Computed values

O vacancy in an O-enriched stack of monoclinic HfO2(010) between W(110) electrodes, 5.6 extra O per nm², in monoclinic HfO2, 7.3 Å from the outermost electrode layer at interface 2, site with 3 Hf nearest neighbours, areal density 9.4×10¹³ cm⁻² by LAK (remark: one site in one model; another charge is nearly as low) -> charge state at the electrode's Fermi level 1 e, number of Bader electrons that the electrode gains from the defect 0.42
C-for-O substitution in a monoclinic HfO2(010) stack with TiN(001) electrodes on both sides, in monoclinic HfO2, 9.3 Å from the outermost electrode layer at interface 1, site with 3 Hf nearest neighbours, areal density 9.4×10¹³ cm⁻² by r2SCAN (remark: one site in one model) -> charge state at the electrode's Fermi level -2 e, number of Bader electrons that the electrode gains from the defect -0.89, Bader charge of the C atom -1.93 e, length of the C atom's shortest bond, to Hf 2.07 Å